According to detailed balance with unit sticking on rev-vdW-DF2, RhF3 adsorbed on Al/Rh-terminated RhAl(110) (remark: this method missed its lab check on binding energies; some starts fell apart, so it may be short-lived) has a log10 of the desorption rate constant in s⁻¹ (200 °C) of -34.1, a log10 of the desorption rate constant in s⁻¹ (300 °C) of -25.0 and a log10 of the desorption rate constant in s⁻¹ (400 °C) of -18.6.

According to DD-r2SCAN, the N_O defect in rhombohedral lanthanum aluminate (in its lowest form at each charge) (remark: rough, as the host's stress is far from linear; not checked against measurements) has a relaxation volume (charge +3, Fermi level at the valence band top) of 13.5 Å³, a relaxation volume (charge +3, Fermi level at the conduction band bottom) of 9.5 Å³, a slope of the formation energy with tensile biaxial strain in the (001) plane (charge +3, Fermi level at the valence band top) of -336 meV/%, a slope of the formation energy with tensile strain under uniaxial stress along [100] (charge +3, Fermi level at the valence band top, minimum over orientations) of -141 meV/% and a slope of the formation energy with tensile strain under uniaxial stress along [100] (charge +3, Fermi level at the valence band top, maximum over orientations) of 1 meV/%.

According to PBE0-D3(BJ) on r2SCAN+rVV10 geometries, the reaction Si-N + H2S → Si-SH + H-N of one molecule with one Si-N bond in amorphous Si3N4 (at one 1.65 Å bond picked for a low transition state and for a low product, with the attacked Si bonded to 4 N, and the leaving N to 3 Si at angles of 118° and 132° to the bond) (remark: the same calculation in r2SCAN+rVV10 missed its lab check on reaction energies; a learned potential made the glass; the molecule splits at another bond first; the attacked bond doesn't fully break) has a reaction energy (from the free gas and the empty glass, negative if favourable) of -0.11 eV.

According to DFT (r2SCAN), the Li_i defect in zirconia (ZrO2) in No. 29 (remark: a lower state may be missing) has a unpaired electrons (charge +1) of 0.0 and a unpaired electrons (charge 0) of 1.

According to r2SCAN+rVV10, La-substituted Pbca Hf0.5Zr0.5O2 (antipolar orthorhombic), La/(all cations) = 6.25%, compensating O vacancy site fraction = 1.56% (clamped to the polar phase's (111) plane at -1% biaxial strain, in its own lowest orientation, one quasi-random Hf15Zr15La2O63 cell) has an effective coordination number of La of 6.5, a mean bond length of La of 2.377 Å, an effective coordination number of Hf of 6.8, a mean bond length of Hf of 2.128 Å, an effective coordination number of Zr of 6.7 and a mean bond length of Zr of 2.140 Å.

According to HSE06 on r2SCAN geometries, an O atom (bonded to 1 In and 2 Ga; 3.63 Å from the defect) at interstitial H (charge -1; as a hydroxyl; nearest metals Ga at 2.3 Å, Zn at 2.5 Å, Ga at 2.8 Å, Zn at 2.8 Å and Ga at 2.9 Å) in amorphous indium gallium zinc oxide with an atomic ratio of In:Ga:Zn = 1:3:2 (remark: such values missed their lab check; a learned potential made the glass; metals trap two of the electrons, and in HSE06 such forms are almost never as stable as charge +1; the sign means little, as η is near 1) has a quadrupole coupling C_Q of ¹⁷O of -3.25 MHz.

According to ωB97M-V//ωB97X-D3(BJ), electron-impact polar dissociation of NbS gas to S⁻ + Nb⁺ (remark: not checked against measurements; unsure, as CCSD(T) disagrees; an atom's spin-orbit lowering may be too small) has a thermochemical threshold energy at 0 K of 9.63 eV.

At the scalar-relativistic MP2 level, an isolated pair of neutral Li and Ru atoms (lowest electronic state found, relative to the separate atoms) (remark: not checked against measurements) shows an interaction energy (1.4 Å apart) of 3.436 eV, an interaction energy (1.5 Å apart) of 1.992 eV, an interaction energy (1.6 Å apart) of 1.064 eV, an interaction energy (1.8 Å apart) of -0.124 eV and an interaction energy (2 Å apart) of -0.905 eV.

At the hybrid DFT (HSE06) level, Zn on Si's site in 4H-SiC in P63mc (4H polytype, charge -1, spin 1/2, on the hexagonal site of Si, about Cs symmetry, nucleus: C with 4 Si at 1.88 to 1.90 Å, 5.99 Å from the atom with the most spin, mean of 2 alike) shows an isotropic ¹³C hyperfine coupling a of 3.84 MHz, an axial ¹³C hyperfine coupling b (A∥ = a + 2b) of 2.64 MHz, a net spin on the atom (in its Voronoi cell) of 0.022 electrons, a net s spin on the atom (in its PAW sphere) of 0.001 electrons and a net p spin on the atom (in its PAW sphere) of 0.014 electrons.

According to hybrid DFT (HSE06), the B_Si–H_i pair in alpha-quartz silica in No. 154 (charge +1, spin 1/2, about C1 symmetry, nucleus: Si with 4 O at 1.59 to 1.71 Å, 1.71 Å from the atom with the most spin) (remark: HSE06, which gave the structure, may spread the hole too far; the isotropic part lacks core polarization) has a principal ²⁹Si hyperfine value (smallest in size) of 19.2 MHz, a principal ²⁹Si hyperfine value (middle in size) of 20.6 MHz and a principal ²⁹Si hyperfine value (largest in size) of 20.9 MHz.

At the DFT (r2SCAN) level, Al-for-N substitution in a monoclinic HfO2(010) stack with TiN(001) electrodes on both sides and 7.5 extra O per nm² (in the electrode's outer plane at interface 1, at a site bonded to 5 Ti, 9.4×10¹³ per cm²) (remark: one site in one model; the defect moves or rebonds away from this site; includes another atom's leaving its site; includes a wider rearrangement of the stack; not checked against measurements) shows a formation energy at the electrode's Fermi level (against fcc Al and N2 molecules) of -2.57 eV.

At the a collision-limit estimate on PBE0-D3(BJ) level, the gas-phase reaction GeMeF3 → GeMeF2 + F (remark: not checked against measurements) shows a log10 of an upper bound on the high-pressure rate constant in s⁻¹ (200 °C) of -39.7, a log10 of an upper bound on the high-pressure rate constant in s⁻¹ (300 °C) of -29.7 and a log10 of an upper bound on the high-pressure rate constant in s⁻¹ (400 °C) of -22.6.

At the CCSD(T)//ωB97X-D3(BJ) level, the gas-phase dissociation SiCl2(CO) → SiCl(CO) + Cl (remark: not checked against measurements) shows a bond dissociation energy at 0 K of 3.88 eV.

At the r2SCAN + Landauer transport level, the fcc Rh(111) / melt-quenched TaN (≈ 15 Å) / fcc Rh(111) trilayer (the lowest in energy of 3 small samples, listed from the bottom up, close-packed rows parallel, the two leads aligned) (remark: this method missed its lab check on sharp joins of pure metals; a learned potential made the glass; it has moments that may be an artifact) shows a specific resistance of 8.50 fΩ m², a mean electron reflection probability of 95.0 % and a Landauer conductance per area of 0.1117 ×10¹⁵ S/m².

At the PBEsol ΔSCF on r2SCAN geometries level, an O atom (bonded to 2 Al at 1.73 to 1.75 Å with an angle of 145°; 4.1 Å into the amorphous Al2O3 from the electrode's outer plane) in a stack of amorphous Al2O3 between TiN(001) electrodes with 5.2 more O per nm² (remark: atoms' shifts narrowly missed their lab check; one small model of the interface; the stack has a lower, rebuilt form; the shift's zero is unsure by a few tenths of an eV) shows a core-level O 1s binding-energy shift (relative to the mean line 3 to 5.5 Å from the metal in the amorphous Al2O3) of -1.04 eV, an initial-state part of the O 1s shift (relative to the mean line 3 to 5.5 Å from the metal in the amorphous Al2O3) of -0.86 eV and a final-state (screening) part of the O 1s shift (relative to the mean line 3 to 5.5 Å from the metal in the amorphous Al2O3) of -0.18 eV.

According to HSE06 band edges on the r2SCAN+rVV10 line-up, a ferroelectric Pca2_1 ZrO2(111) film sandwiched between Ti(0001) electrodes under short-circuit conditions (6 cation planes thick, hcp Ti strained to fit the film, single domain, polarization counted from cubic fluorite) (remark: this method missed its lab check; the electrode is strained by up to 7.4%; an electrode reconstructed; an interface reacted) has an electron barrier (interface that the polarization points away from) of 1.32 eV, an electron barrier (interface that the polarization points toward) of 1.42 eV, a hole barrier (interface that the polarization points away from) of 4.19 eV and a hole barrier (interface that the polarization points toward) of 4.09 eV.

According to r2SCAN + T-matrix and Boltzmann transport, Hf on Mg's site in MgO in Fm-3m (charge +2, no free-carrier scattering, 1e20 defects/cm³) (remark: this method missed its lab check on dopants that give free carriers) has a lattice thermal conductivity at 300 K (with only the defect's mass change) of 42.0 W/(m K).

According to ωB97M-V/SMD//B3LYP-D4, the cleavage of the Si-N bond in Si(OH)3-NHSiH3 (a Si3N4 model cluster) by aqueous F⁻ (1 further explicit water, etchant at 1 mol/L, associative path) (remark: this method missed its lab check; with so few waters the separated reactants lie too high, so the etchant seems too reactive; ωB97M-V's Si-N barriers are far below those from measured etch rates) has a Gibbs energy barrier at 25 °C (largest rise from the reactants or any minimum reached first) of 47.7 kJ/mol, a log10 of the Eyring rate per bond in s⁻¹ (25 °C, 1 mol/L of etchant) of 4.4 and a log10 of the second-order Eyring rate constant per bond in L mol⁻¹ s⁻¹ (25 °C, dilute limit) of 6.9.

According to DFT (r2SCAN), Nb at the Σ9 (221)[1-10] symmetric tilt grain boundary in bcc Mo (substituting for Mo 2.3 Å from the boundary plane, one solute atom per 0.89 nm²) (remark: this method missed its lab check) has a segregation energy from a substitutional site in bulk Mo (negative if bound) of -0.01 eV.

At the DD-PBE0 on HSE06 geometries level, a vacancy of O next to interstitial H in monoclinic HfO2 in P21/c (charge -2, spin 1/2, on the O site with 4 Hf at a mean 2.20 Å, about C1 symmetry, nucleus: Hf with 1 H at 1.96 Å and 6 O at 2.10 to 2.31 Å, 3.22 Å from the atom with the most spin) shows a net spin on the atom (in its Voronoi cell) of 0.151 electrons.

At the r2SCAN+rVV10 level, a Ru monomer on bare AlN(10-10) (remark: this method missed its lab check on barriers; functionals disagree on its spin) shows a hopping diffusion barrier in the second easiest direction of 1.085 eV.

According to RPBE ΔSCF on r2SCAN+rVV10 geometries, a C atom (bonded to 3 C and Zr; one of 2 alike) of gaseous methoxo(methyl)bis(methylcyclopentadienyl)zirconium (Zr(MeCp)2Me(OMe)) (isolated molecule) (remark: its lab check passed, but lacked some of these elements) has a core-level C 1s binding energy (from the vacuum level, calibrated to one measured line) of 289.83 eV and a core-level C 1s binding-energy shift (relative to C bonded to 4 H in gaseous CH4) of -1.01 eV.

According to RPBE//r2SCAN+rVV10, the removal of one surface atom as GaF3(g) on surface of amorphous InGaZnO4, initially clean, on which O atoms at an areal density of 3.4 nm⁻² have each been replaced with 2 F (1.16 nm² cell) (remark: not checked against measurements; a rebuilt layer, which a real surface needn't reach; an upper bound; one patch of a glass that a learned potential made) has a removal energy (at the easiest site found, with any ligands taken from the surface) of 2.95 eV.

According to r2SCAN+rVV10, Na/Sc co-doped zinc-blende ZnO (4.17% Na and 4.17% Sc, as fractions of cation sites) (stress-free, one quasi-random Zn44Na2Sc2O48 cell) has a volume per cation site of 23.80 Å³.